Simulation summary

r²SCAN run on CuTaTe2 (P21/m) finished: L* value = 68, CIE a* = -1, CIELAB yellow-blue coordinate b* = -4, C* = 4
r²SCAN run on BaPdZnSn2 (I-4m2) finished: L* value = 79, CIE a* = -6, CIELAB yellow-blue coordinate b* = 2, C* = 6
r²SCAN run on Zr2Ni12P7 (P-6) finished: L* value = 73, CIE a* = 1, CIELAB yellow-blue coordinate b* = 4, C* = 4
r²SCAN run on Sr2MgNi2 (Immm) finished: L* value = 80, CIE a* = -1, CIELAB yellow-blue coordinate b* = 1, C* = 1
r²SCAN run on Y2Rh2O7 (Fd-3m) finished: L* value = 52, CIE a* = -1, CIELAB yellow-blue coordinate b* = -10, C* = 10
r²SCAN run on Y12Cu5Al (Immm) finished: L* value = 79, CIE a* = 3, CIELAB yellow-blue coordinate b* = 3, C* = 4
r²SCAN run on LaIr2Zn2B (P4/mmm) finished: L* value = 72, CIE a* = 3, CIELAB yellow-blue coordinate b* = -1, C* = 3
r²SCAN run on La2Ga6Sn (P-3m1) finished: L* value = 85, CIE a* = 1, CIELAB yellow-blue coordinate b* = 4, C* = 4
r²SCAN run on MgCoIr (Imma) finished: L* value = 83, CIE a* = -1, CIELAB yellow-blue coordinate b* = 1, C* = 2
r²SCAN run on BaMgZnAl2 (Imm2) finished: L* value = 80, CIE a* = 1, CIELAB yellow-blue coordinate b* = 3, C* = 3
r²SCAN run on Ba3Pd7Ga2 (R-3m) finished: L* value = 76, CIE a* = 0.00, CIELAB yellow-blue coordinate b* = -1, C* = 1
r²SCAN run on Pt2Ag2Au5 (P-1) finished: L* value = 82, CIE a* = 1, CIELAB yellow-blue coordinate b* = 6, C* = 6